Calculated properties

1. Hf4AsP3 (space group R-3m): r2SCAN second-order elastic constant C11 246 GPa, second-order elastic constant C12 79.6 GPa, second-order elastic constant C13 109 GPa, second-order elastic constant C33 221 GPa, second-order elastic constant C44 119 GPa, second-order elastic constant C14 -46.2 GPa
2. Ca3ZnCoO6 (space group C2/c, #15): r²SCAN+U B/G 1.99, P-wave velocity VP 7.15 km/s, transverse speed of sound 3.93 km/s, average sound velocity 4.38 km/s, θD 580 K, minimum lattice thermal conductivity κ_min 1.7 W/mK